Simulation summary

## SnMgCs$_2$Te$_4$ (space group #121)
TPSS results
formation enthalpy: -0.83 eV atom⁻¹